CuNi$_{5}$Se$_{8}$ (F$\bar{4}$3m), substitutional Sn on the Ni site ($\mathrm{Sn_{Ni}}$) (4-fold site), dopant: Sn, 5% by DFT-HSE06 => electronic density of states near the Fermi level (within about 0.4 eV) 0.458 states/eV per atom